r2SCAN+rVV10 gives MnRhSe4 (space group P2/m) a cell volume per atom of 19.9 Å³/atom.
r2SCAN+rVV10 predicts that ZnCuCsTe2 (space group Cmme) has a cell volume per atom of 32.3 Å³/atom.
r2SCAN+U gives VScCsF6 (space group Imma) a cell volume per atom of 17.2 Å³/atom.
r²SCAN predicts that ScTiIr (space group Pnma) has a cell volume per atom of 18.1 Å³/atom.